Calculated properties

HF attack on a SiF3-OSiH3 cluster representing SiO2 with Si–O bond rupture in aqueous medium, 1 further explicit water, etchant at 1 mol/L, associative path | DLPNO-CCSD(T)/CBS//B3LYP-D4 plus ωB97M-V/SMD solvation (remark: this method missed its lab check) | reactant-complex free energy at 25 °C, referenced to the free reactants: 23.4 kJ mol⁻¹ | ΔG at 25 °C from the separated reactants to the first transition state (Si–F bond formation with hydrogen transfer): 43.9 kJ mol⁻¹ | ΔG(INT1, adduct) at 25 °C relative to separated reactants: 38.6 kJ mol⁻¹ | relative Gibbs energy of TS2 (hydrogen transfer, 25 °C, separated reactants as zero): 68.1 kJ mol⁻¹ | free energy of the product complex with respect to the isolated reactants at 25 °C: 25.7 kJ mol⁻¹
aqueous oxidation of the Si-B bond of SiH2(OH)-BH3⁻ (a cluster model of boron-doped silicon) by ClO⁻, 3 further explicit waters, etchant at 1 mol/L, one-step oxidation | ωB97M-V/C-PCM//B3LYP-D4 (remark: this method missed its lab check; continuum solvation is poor at so high a charge) | reactant-complex free energy at 25 °C, referenced to the free reactants: 28.2 kJ mol⁻¹ | Gibbs energy of the transition state relative to the separated reactants (Si-O forms, B-O forms, Si-B breaks and O-Cl breaks, 25 °C): 85.6 kJ/mol | free energy of the product complex with respect to the isolated reactants at 25 °C: -454.0 kJ mol⁻¹
the aqueous cleavage of the Si-Si bond of SiH2(OH)-SiH3 (a cluster model of silicon) by F⁻ with NH4⁺, 3 further explicit waters, etchant at 1 mol/L, its parts already together, associative path | DLPNO-CCSD(T)/CBS//B3LYP-D4 plus ωB97M-V/SMD solvation (remark: this method missed its lab check) | reactant-complex free energy at 25 °C, referenced to the free reactants: 22.3 kJ mol⁻¹ | first transition-state free energy referenced to the reactants at infinite separation (silicon–fluorine bond formation, 25 °C): 48.0 kJ mol⁻¹ | ΔG(INT1, adduct) at 25 °C relative to separated reactants: 38.9 kJ mol⁻¹ | ΔG‡ of TS2 (Si–Si scission, 25 °C) measured from the separated reactants: 64.8 kJ mol⁻¹ | G(INT2) − G(separated reactants) at 25 °C (bond broken, new group on the center): 48.0 kJ mol⁻¹ | free energy of the product complex with respect to the isolated reactants at 25 °C: -81.3 kJ mol⁻¹
HF/H3O⁺-mediated cleavage of the Sn–N bond in aqueous solution (oxidised tin nitride surface modelled as a SnF3-NHSn(OH)3 cluster), 3 further explicit waters, etchant at 1 mol/L, its parts already together, a path on which the metal first binds the new group | ωB97M-V/C-PCM//B3LYP-D4 (remark: this method missed its lab check; includes the metal's uptake of water; the metal may hold too few waters; forms with a further bridge, which can be much lower, were left out) | reactant-complex free energy at 25 °C, referenced to the free reactants: -190.8 kJ mol⁻¹ | ΔG‡(TS1) relative to separated reactants (Sn–F formation + 2 H transfers, 25 °C): -136.5 kJ mol⁻¹ | relative Gibbs energy ΔG of the intermediate (bond uncleaved, incoming non-water group bound to the metal, 25 °C, separated reactants as zero): -212.6 kJ mol⁻¹ | Gibbs free energy ΔG at 25 °C of the second transition state, in which the Sn–N bond breaks and H is transferred, referenced to infinitely separated reactants: -138.6 kJ mol⁻¹ | free energy of the product complex with respect to the isolated reactants at 25 °C: -254.2 kJ mol⁻¹